* Ga3Cu7Li2 in I4/mmm: r²SCAN bulk modulus B0 114 GPa
* Zr4C3N in R-3m: r²SCAN electron-phonon resistivity at 300 K along the direction of highest conductivity 11.76 micro-ohm cm
* TaZrSb in Pnma, (0 0 1)-oriented surface: r²SCAN work function φ 4.01 eV
* Zn2GeS4 in I-42m: HSE06 calculated smallest valence-to-conduction band separation at the same k-point 3.61 eV
* Pb2Pt in Fm-3m, (1 0 0)-oriented surface: r²SCAN surface energy per unit area 0.66 J/m²
* NiCrO4 in Cmcm: r²SCAN density 4.26 g/cm^3, ΔE vs. competing phases -93 meV atom⁻¹, cohesive energy 4.88 eV per atom
* MnCrSi2 in P2_1: r²SCAN shear modulus 130 GPa, Young's modulus 320 GPa
* mitrofanovite Pt3Te4: the bands' velocities (r²SCAN, with PBEsol's spin-orbit correction) Drude plasma frequency calculated with r2SCAN 3.77 eV
* W2Ta in P6_3/mmc: r²SCAN net magnetization 0.00 μB/atom
* C40 CrSi2 in P6222: HSE06 calculated smallest valence-to-conduction band separation at the same k-point 1.62 eV, density 5.23 g/cm^3, ΔE vs. competing phases 42 meV atom⁻¹; vs experiment: smallest direct gap = 0.67 eV (optical absorption), density = 5 g/cm³ (hexagonal, theoretical density)
* Hf3SnO8 in P1: HSE06 calculated band gap 5.34 eV
* Mn5V4O12 in C2/c: r²SCAN+U (remark: without LO-TO splitting) highest Γ-point phonon frequency 661 cm⁻¹